Computed values

[r²SCAN] tetragonal Ta₄Mo₃ (space group No. 139): Im ε_inter at ħω = 3 eV = 20, Im ε_inter at ħω = 5 eV = 18
[r2SCAN+U] Mn2V3Sb(PO4)6 (space group P1): band-gap shift per unit pressure = 1.3 meV/GPa, theoretical volumetric deformation potential of the energy gap = -0.18 eV, theoretical direct-gap volume deformation potential aV = -0.16 eV, logarithmic volume derivative of the magnetic moment = 0.10, bulk modulus (K) = 140 GPa